crystal, symmetry, case, method, "distance from the Si atom to its nearest neighbour, Zn (charge -2) [Å]", displacement of the Si atom from the lattice site (charge -2) [Å]
ZnTe, F-43m, Si on Zn's site, DD-RSH-CAM, 2.45, 2.24